Simulation summary

## amorphous oxide with a metal composition of In:Ga:Zn = 3:1:1, O atom (neighbours Ga at 1.82 Å (which has 5 O), Zn at 1.95 Å (5 O), In at 2.21 Å (6 O)), defect-free, quenched sample 7, 1 eV broadening, energy scale calibrated to ZnO's measured peak
LAK with a full core hole on r2SCAN geometries results
remark: such values missed their lab check; a learned potential made the glass
rising-edge energy at 0.25 Mb in the O K-edge absorption spectrum: 531.92 eV
center of gravity of the O K-edge absorption from 528 to 548 eV: 538.72 eV
oxygen K-edge absorption peak energy (1st of 3 peaks): 534.4 eV
O K-edge NEXAFS peak energy (2nd peak out of 3): 538.0 eV
position of the 3rd of 3 oxygen K-edge X-ray absorption peaks: 542.5 eV